Computed values

| Crystal | Space group | System | Functional | Remark | Result |
|---|---|---|---|---|---|
| CaFeNiSi2 | I-4m2 | Si_Fe⁰ center, 45-atom cell | HSE06 | - | density of states within about 0.4 eV of the Fermi level 0.310 states/eV per atom |
| Ba2HfSe4 | I4/mmm | - | PET-OMAD-S (machine-learned potential) | without LO-TO splitting | top optical phonon 239 cm-1 |
| Pd2AsTe | P-6m2 | (11-20)-oriented surface, 6.0 Å film | r2SCAN+SOC | - | density of states within about 0.2 eV of the Fermi level 0.451 states/eV per atom |
| β-Co2As2O7 | C2/m | (110)-oriented surface, 9.9 Å film | HISS | - | net moment 0.55 μB/atom |
| ordered Hf0.5Ti0.5Te2 | P2/m | Y_Hf center, 1 in 4 | r2SCAN+SOC | - | density of states within about 0.4 eV of the Fermi level 0.294 states/eV per atom |
| Zr2Ta2MoC5 | Imm2 | - | HISS | - | density of states within about 0.2 eV of the Fermi level 0.239 states/eV per atom |
| Ba3CaRu2O9 | P-3m1 | - | r²SCAN | - | density of states within about 0.4 eV of the Fermi level 0.605 states/eV per atom |
| Ti2AgAl3 | P3m1 | (11-20) surface, 7.3 Å film | HSE12s | doubtful: it includes the strain energy of another functional's geometry | surface energy 1.46 J/m2 |
| RuCo2NiAl4 | C2 | Cu substituting for Ni, 1 in 4 | SevenNet-0 (machine-learned potential) | - | substitution energy 0.83 eV |
| Be12Mo | I4/mmm | Va_Be⁰ center (14-fold site), 52-atom cell, Mo-rich | HSE06 | doubtful: it includes the strain energy of another functional's geometry | defect formation energy 1.34 eV |
| Sc5ZrRh4 | P4/mmm | (110)-oriented surface, 4.5 Å film | LDA | doubtful: it includes the strain energy of another functional's geometry | surface energy 1.75 J/m2 |
| Zr3B4 | Immm | Va_Zr⁰ center (12-fold site), 35-atom cell, B-rich | PBEsol | - | defect formation energy 4.58 eV |
| La2Ag2O5 | C2/m | (100)-oriented surface, 6.1 Å film | PBEsol | - | density of states within about 0.2 eV of the Fermi level 0.288 states/eV per atom |
| Ir4PtCu | Amm2 | - | HSE06 | - | density of states within about 0.4 eV of the Fermi level 0.801 states/eV per atom |
| ordered Cd0.6Zn0.4Se0.8Te0.2 | Imm2 | Te_Cd⁰ center (next to 2 Se and 2 Te), 30-atom cell | HSE06 | doubtful: the moment doesn't fit the electron count, so bands are partly filled on this k-mesh | calculated gap between filled and empty levels 0.000 eV; net spin moment of the cell 1 μB; largest spin moment on one atom 0.316 μB |
| Mn3Fe4 | R3m | - | PBEsol | not the ground state; doubtful | net moment 0.38 μB/atom |